Computed values

## MoSe2 (space group P21/m, monoclinic)
r²SCAN+D3(BJ) results
mean distance from the Mo site to its 2 nearest neighbours: 2.493 Å